Simulation summary

ordered NiGe0.5Si0.5 (space group Pmn2_1, No. 31) / PET-OMat-S (machine-learned potential) / volume: 12.9 Å³ per atom
GeSiC2 (space group P-6m2) / rev-vdW-DF2 / volume: 15.1 Å³ per atom
Sn9Ge3O16 (space group C222) / SCAN / calculated smallest direct gap: 1.796 eV
NiCuAl2 (space group P4/mmm) / PET-OMat-S (machine-learned potential) / elastic constant C44: 100.3 GPa / Poisson's ratio (Hill average): 0.321 / longitudinal speed of sound in a polycrystal: 6.030 km/s / transverse speed of sound in a polycrystal: 3.098 km/s / elastic Debye temperature: 444.1 K
CaMg2Sb2 (space group P-3m1), +1.5% biaxial strain in the (0001) plane / DFT-LDA / calculated band gap: 0.54 eV
magnesium sulfide (MgS) (space group P3m1, No. 156), +2% biaxial strain in the (0001) plane / PBEsol+D3(BJ) / energy relative to the unstrained cell: 5.078 meV/atom / mean in-plane stress, positive in tension: 1.770 GPa
AgNiSn2 (space group P-3m1, No. 164) / DFT (PBE) / density of states within about 0.2 eV of the Fermi level: 0.447 states/eV per atom / mean Fermi velocity: 7.531 10⁵ m/s / Drude plasma energy (mean over directions): 6.261 eV / Drude plasma energy (in the basal plane): 6.917 eV / Drude plasma energy (along c): 4.682 eV / resistivity times mean free path, ρλ (mean over directions): 10.95 10⁻¹⁶ Ω m²
ordered Hf0.75Zr0.25O2 (space group Pmm2, No. 25), -1.6% biaxial strain in the (001) plane / PET-OMat-S (machine-learned potential) / energy relative to the unstrained cell: 10.32 meV/atom / mean in-plane stress, positive in tension: -9.331 GPa
ZnGa2S4, sheet / DFT (PBE) / electron affinity: 4.30 eV
ordered NbAs0.5P0.5 (space group Imm2, No. 44), -0.5% uniaxial strain along [100] / MACE-MPA-0 (machine-learned potential) / volume: 16.5 Å³ per atom
Bi5AsSe4Te5 (space group P3m1, No. 156) / DFT (r2SCAN) (remark: doubtful: it includes the strain energy of another functional's geometry) / energy of formation: -0.26 eV per atom
InGa3Al2N6 (space group Cm, No. 8), +1% biaxial strain in the (001) plane / DFT (PBE) / volume: 12.2 Å³ per atom
ordered InGa0.5Al0.5S3 (space group P-6m2, No. 187) / SevenNet-0 (machine-learned potential) / elastic constant C44: 30.45 GPa
Al (space group Fm-3m), at 12 GPa / revTPSS / density of states within about 0.2 eV of the Fermi level: 0.351 states/eV per atom / mean Fermi velocity: 14.64 10⁵ m/s
BaAl2ZrO6 (space group R32) / HSE06@PBE / calculated band gap: 4.93 eV
InScS3 (space group P6_3/mmc, No. 194) / SevenNet-0 (machine-learned potential) (remark: without LO-TO splitting) / top optical phonon: 335 cm⁻¹